Simulation summary

We ran MS0 on orthorhombic AlPtO4 (Cmmm) and found that its density of states within about 0.2 eV of the Fermi level is 0.431 states/eV per atom.
When tetragonal Pd2Ta5 (I4/mmm) (+2.4% biaxial strain in the (001) plane) is calculated with OFR2, the density of states within about 0.2 eV of the Fermi level is 0.895 states/eV per atom, the energy relative to the unstrained cell is 15.51 meV/atom and the mean in-plane stress, positive in tension is 5.623 GPa.
When orthorhombic AlZrSb2 (Amm2) is calculated with LDA, the density of states within about 0.2 eV of the Fermi level is 0.307 states/eV per atom and the mean Fermi velocity is 6.429 10⁵ m/s.
We ran HSE03 on orthorhombic Os2Mn2YLaP4 (C222) and found that its density of states within about 0.2 eV of the Fermi level is 0.374 states/eV per atom.
We ran LDA (VWN) on orthorhombic MoHf3 (Immm) and found that its density of states within about 0.2 eV of the Fermi level is 0.942 states/eV per atom and its mean Fermi velocity is 3.648 10⁵ m/s.
When PtAl6 (C2/m) is calculated with LDA, the density of states within about 0.2 eV of the Fermi level is 0.339 states/eV per atom.
We ran SCAN+rVV10 on orthorhombic TiTaC (Pmmn) and found that its density of states within about 0.2 eV of the Fermi level is 0.566 states/eV per atom.
We ran LDA on CoPdGe2Si2 (R-3m) and found that its density of states within about 0.2 eV of the Fermi level is 0.301 states/eV per atom.
When Mo7Ir (Pm-3) is calculated with LAK (remark: doubtful), the density of states within about 0.2 eV of the Fermi level is 0.698 states/eV per atom.
We ran PBEsol+SOC on BaRuAsO6 (P312) (remark: not the ground state) and found that its density of states within about 0.2 eV of the Fermi level is 0.337 states/eV per atom, its largest spin moment on one atom is 1.702 μB and its largest orbital moment on one atom, in size is 0.051 μB.
We ran HSE06 on tetragonal Zn2ZrGe (P4/mmm) and found that its density of states within about 0.2 eV of the Fermi level is 0.255 states/eV per atom, its mean Fermi velocity is 8.308 10⁵ m/s, its shear modulus (Hill average) is 64.07 GPa, its Young's modulus (Hill average) is 160.4 GPa, its elastic constant C11 is 205.7 GPa and its elastic constant C12 is 76.59 GPa.
When gamma2′-AuCd (on the lattice of ZrAu) is calculated with r2SCAN+SOC, the density of states within about 0.2 eV of the Fermi level is 0.301 states/eV per atom and the mean Fermi velocity is 11.90 10⁵ m/s.
When monoclinic In2Al2PAs3 (C2/m) (+2.4% biaxial strain in the (001) plane) is calculated with PBEsol, the density of states within about 0.2 eV of the Fermi level is 0.409 states/eV per atom, the energy relative to the unstrained cell is 9.598 meV/atom and the mean in-plane stress, positive in tension is 3.191 GPa.
When trigonal Ir2RuSi2 (P-3m1) is calculated with WC, the density of states within about 0.2 eV of the Fermi level is 0.549 states/eV per atom.
When AlB2-type MgB2 (P6/mmm) (+3% uniaxial strain along [11-20]) is calculated with r2SCAN, the density of states within about 0.2 eV of the Fermi level is 0.224 states/eV per atom, the mean Fermi velocity is 8.635 10⁵ m/s, the energy relative to the unstrained cell is 11.52 meV/atom and the uniaxial stress, positive in tension is 12.41 GPa.
We ran r2SCAN+SOC on orthorhombic NbZr3C4 (Cmmm) and found that its density of states within about 0.2 eV of the Fermi level is 0.215 states/eV per atom.
We ran PBEsol on tetragonal Ca2HgNBi (P4/mmm) and found that its density of states within about 0.2 eV of the Fermi level is 0.300 states/eV per atom, its shear modulus (Hill average) is 33.88 GPa, its Young's modulus (Hill average) is 86.40 GPa, its elastic constant C11 is 116.2 GPa, its elastic constant C12 is 28.24 GPa and its elastic constant C13 is 47.08 GPa.
We ran HSE06 on rhombohedral NbTiC2 (R3m) and found that its density of states within about 0.2 eV of the Fermi level is 0.365 states/eV per atom and its mean Fermi velocity is 4.225 10⁵ m/s.
We ran r2SCAN on tetragonal PbCu2BeSe4 (I-42m) (on the lattice of BeCu2GeSe4) and found that its density of states within about 0.2 eV of the Fermi level is 0.268 states/eV per atom.
When TiV2TaC4 (Pmm2) is calculated with PBEsol, the density of states within about 0.2 eV of the Fermi level is 0.424 states/eV per atom, the shear modulus (Hill average) is 218.7 GPa, the Young's modulus (Hill average) is 531.8 GPa, the Poisson's ratio (Hill average) is 0.216, the longitudinal speed of sound in a polycrystal is 8.595 km/s and the transverse speed of sound in a polycrystal is 5.173 km/s.
When InBSb2 (P-4m2) (+1.6% uniaxial strain along [001]) is calculated with LDA, the density of states within about 0.2 eV of the Fermi level is 0.127 states/eV per atom, the energy relative to the unstrained cell is 1.728 meV/atom and the uniaxial stress, positive in tension is 1.245 GPa.
We ran r2SCAN on tetragonal HgZnGe2Bi4 (I-4) and found that its density of states within about 0.2 eV of the Fermi level is 0.109 states/eV per atom.
When L12 Pd3Ti (+3% uniaxial strain along [111]) is calculated with HSE06, the density of states within about 0.2 eV of the Fermi level is 0.313 states/eV per atom, the mean Fermi velocity is 3.097 10⁵ m/s, the energy relative to the unstrained cell is 11.36 meV/atom and the uniaxial stress, positive in tension is 8.005 GPa.
We ran r2SCAN+rVV10 on rhombohedral FeMnLa2O6 (R-3) and found that its density of states within about 0.2 eV of the Fermi level is 0.170 states/eV per atom, its spin polarisation near the Fermi level is -80.60 % and its largest spin moment on one atom is 3.444 μB.
We ran WC on tetragonal Ir6HfZr (P4/mmm) and found that its density of states within about 0.2 eV of the Fermi level is 0.726 states/eV per atom.
When tetragonal PdTi3 (I4/mmm) is calculated with LDA (remark: doubtful: the average over energy may be far from the value at the Fermi level itself, and can even change the other way), the density of states within about 0.2 eV of the Fermi level is 1.603 states/eV per atom.
When tetragonal InV2 (I4/mmm) is calculated with r2SCAN, the density of states within about 0.2 eV of the Fermi level is 0.636 states/eV per atom, the mean Fermi velocity is 3.799 10⁵ m/s, the shear modulus (Hill average) is 91.66 GPa, the Young's modulus (Hill average) is 227.0 GPa, the elastic constant C11 is 248.7 GPa and the elastic constant C12 is 114.5 GPa.
When trigonal Pt2LaSrP2 (P-3m1) is calculated with PBEsol+SOC, the density of states within about 0.2 eV of the Fermi level is 0.245 states/eV per atom.
We ran optPBE-vdW on TiMo2NbC4 (Pmm2) and found that its density of states within about 0.2 eV of the Fermi level is 0.449 states/eV per atom.
When VPt2 (Cmcm) is calculated with v2-sregTM, the density of states within about 0.2 eV of the Fermi level is 0.923 states/eV per atom.
When AgAl5 (P-1) is calculated with optB86b-vdW, the density of states within about 0.2 eV of the Fermi level is 0.337 states/eV per atom.
We ran PBEsol on trigonal In2V3TiC2 (P3m1) and found that its density of states within about 0.2 eV of the Fermi level is 0.596 states/eV per atom, its shear modulus (Hill average) is 105.1 GPa, its Young's modulus (Hill average) is 259.0 GPa, its elastic constant C11 is 297.1 GPa, its elastic constant C12 is 82.60 GPa and its elastic constant C13 is 101.9 GPa.